DFT results

[r2SCAN with half a core hole] a-In₂O₃, O atom (neighbours In at 2.06 Å (which has 5 O), In at 2.08 Å (5 O), In at 2.08 Å (5 O); 2.52 Å from the defect) at an O vacancy (charge +2; the missing O was bonded to 4 In; nearest metals In at 2.4 Å, In at 2.4 Å, In at 2.4 Å, In at 2.5 Å and In at 3.1 Å) (remark: such values missed their lab check; a learned potential made the glass): change in oxygen K-edge X-ray absorption onset energy from that of the same atom without the defect = -0.32 eV, ΔE_centroid (O K-edge XAS, relative to the same atom without the defect) = 0.19 eV
[r2SCAN+rVV10] adsorbate-free AlN(101̄0), etch step *AlCl + HCl(g) → *AlCl-Cl + H (on 1 N), where Cl is shared with Al (HCl splitting its H-Cl bond; once the site has reacted with 1 HCl), cell area 0.93 nm² (remark: not checked against measurements; other bonds change too; the product isn't quite the equation's): ΔE (separated reactants → product) = -2.94 eV
[r2SCAN-D4/SMD//B3LYP-D4] Ga–O scission by 2 HF(aq) in the Ga(OH)₂(H₂O)-OGa(OH)₂(H₂O) cluster representing Ga₂O₃, microsolvated by 3 additional H2O, c(preassociated etchant) = 1 mol/L, entering ligand first adds to the metal center (remark: this method missed its lab check; the metal has fewer neighbors than in many solids, so may react far more easily than its film; the metal may hold too few waters; ωB97M-V's barriers on metals are below measured ones; forms with a further bridge, which can be much lower, were left out): activation free energy at 25 °C (largest rise from the reactants or any earlier minimum) = 32.8 kJ/mol, log10 k (Eyring, per bond, k in s⁻¹, 25 °C, 1 M preassociated etchant) = 7.0
[r2SCAN meta-GGA] Ta₄N₃ [I4/mmm], Ta-site Si (SiTa), ordered-vacancy NaCl-type structure, most stable of the symmetry-inequivalent sites (remark: not checked against measurements; the ideal crystal is unstable in this method): solution energy of Si relative to bulk Si and bulk Ta = 2.32 eV
[r2SCAN+rVV10 on rev-vdW-DF2 geometries] uncoated TiN(100) substrate, ordered monolayer of the thiol C6H5F9S (R-SH → RS* + ½ H2, R = 1H,1H,2H,2H-perfluorohexyl), coverage 3.2 molecules nm⁻², 2 per surface cell (remark: not checked against measurements): per-molecule reaction energy ΔE_r (from the uncoated surface and gaseous reactant, ΔE_r < 0 favorable) = -1.86 eV, Φ_bare = 2.79 eV
[r2SCAN ΔSCF on r2SCAN+rVV10 geometries] bare (1̄11) surface of monoclinic HfO₂, Cl atom (in Cl3Ti; bonded to Ti, and to Hf of the surface) of the adsorbed product of the step TiCl3* → TiCl2* + Cl* (earlier: TiCl4 dissociates at its bond to Cl), surface coverage 0.76 nm⁻² (remark: its lab check passed, but had no case like this; the product may have lower forms): BE(Cl 2p3/2) relative to E_vac of the surface prior to adsorption (single-line experimental calibration) = 204.59 eV
[LAK on r2SCAN geometries] In-Ga-Zn oxide (amorphous, 2:3:1 metal atomic ratio), In atom (bonded to 5 O at 2.05 to 2.24 Å), defect-free quenched configuration #4 (remark: such values missed their lab check, which had only other elements; a learned potential made the glass): QCC C_Q for In-115 = 132 MHz
[r2SCAN on r2SCAN+rVV10 geometries] bare (1̄11) surface of monoclinic ZrO₂, surface O atom (bonded to 3 Zr, and to Si of the adsorbate; 0.7 Å below the adsorbate-free surface's top heavy atom) beside intact adsorbed SiH2(NEt2)2, surface coverage 0.75 nm⁻²: Q_Bader of O (ground state) = -1.51 e, O Bader charge (core-hole state, incl. hole charge) = -0.92 e